Computed values

Task: estimate the optB88-vdW result for W3MoSe8 [Pmm2] (+1.5% equibiaxial strain in (010)).
Answer: hole mass (harmonic mean over directions) 0.829 m_e

Q: What does DFT (r2SCAN) give for YAu [Pm-3m] (using the YCu cell parameters)?
A: The density of states within about 0.2 eV of the Fermi level is 0.503 states/eV per atom and the mean Fermi velocity is 7.105 10⁵ m/s.